Calculated properties

Task: estimate the r²SCAN result for ZrMoP₂ (space group Imm2).
Answer: average C_abs/V of a small sphere in water (λ = 700–1350 nm) 3.5 μm² per μm³ and average C_abs/V of a small sphere in water (λ = 400–700 nm) 10.1 μm² per μm³

Q: What does r²SCAN give for Ba2Rh3Ir (space group R-3m)?
A: The average C_abs/V of a small sphere in water (λ = 700–1350 nm) is 5.2 μm² per μm³ and the average C_abs/V of a small sphere in water (λ = 400–700 nm) is 19.1 μm² per μm³.

Q: What does r²SCAN give for YRu3B2 (space group P6/mmm)?
A: The average C_abs/V of a small sphere in water (λ = 700–1350 nm) is 4.6 μm² per μm³ and the average C_abs/V of a small sphere in water (λ = 400–700 nm) is 16.8 μm² per μm³.

Task: estimate the GGA-PBEsol result for MgPt2Al2 (space group P-3m1) (wavelength: 633, thickness: 10).
Answer: average C_abs/V of a small sphere in water (λ = 700–1350 nm) 7.0 μm² per μm³ and average interband ε2 from 800 to 2500 nm 14.6